With optB86b-vdW, we obtain for TaWS4 (space group P-6m2) a ΔEf of -1.0 eV atom⁻¹. Calculations on Mg₂ZrN₂ (space group P3̄m1) with r2SCAN+rVV10 yield a ΔEf of -1.2 eV atom⁻¹. Calculations on In₂BiP (space group I4̄2d) with HSE06+D3 yield a ΔEf of -0.1 eV atom⁻¹. With r²SCAN, we obtain for Hf₂Pd₂Au (space group I4/mmm) a ΔEf of -0.7 eV atom⁻¹. Calculations on MgGa₂SnN₄ (space group I4̄2m) with rev-vdW-DF2 yield a ΔEf of -0.5 eV atom⁻¹. With r²SCAN, we obtain for Ruddlesden–Popper K₂La₂Ti₃O₁₀ a ΔEf of -3.3 eV atom⁻¹. Calculations on ZnGaAlO₄ (space group Imma) with r²SCAN yield a ΔEf of -2.4 eV atom⁻¹. With r²SCAN, we obtain for TbAsO4 (space group I41/amd) a ΔEf of -2.6 eV atom⁻¹. With PBEsol, we obtain for FeSb₄ (space group C2/m) a ΔEf of 0.0 eV atom⁻¹. Calculations on NaPtGaO4 (space group Imma) with r²SCAN yield a ΔEf of -1.5 eV atom⁻¹. Calculations on Rb₃Au₇ (space group Cmmm) with r²SCAN yield a ΔEf of -0.3 eV atom⁻¹.